Calculated properties

Cd2SeTe(110) slab (I-42d), 6.7 Å thick film; HSEsol; E_vac − E_CBM: 3.79 eV
LuBiO4(001) slab (P21/c), 7.6 Å thick film; DFT (PBEsol); E_vac − E_CBM: 5.88 eV
LiCaBi (Pnma), (010) surface, 11.7 Å film; mBEEF; E_vac − E_CBM: 2.80 eV
InBiTe2(11-20) slab (R-3m), 4.5 Å thick film; vdW-DF-cx; E_vac − E_CBM: 3.96 eV